Calculated properties

an O vacancy near the interface of HfSiO4 on Si(001), 0.4 Å into the amorphous HfSiO4 from interface 1, the upper (001) face of Si against HfSiO4, total charge 0, reaction: the O vacancy + H2 → 2 H on its cations by r2SCAN+rVV10 (remark: one path at one site in one model; not checked against measurements) -> forward barrier 0.75 eV, reverse barrier 0.97 eV, reaction energy (final less initial state) -0.22 eV
SiO2 on Si0.5Ge0.5(001) strained to Si, Si dangling bond (backed by two Si and one Ge, a centre of the Pb family) near the interface, 0.9 Å into the Si0.5Ge0.5 from interface 1, total charge 0, reaction: Si• + HF → Si-F + H by r2SCAN+rVV10 (remark: one path at one site in one model; the released atom ends up bonded, not free; an end point may not be fully relaxed; more than one step, with one saddle converged; not checked against measurements) -> forward barrier 1.31 eV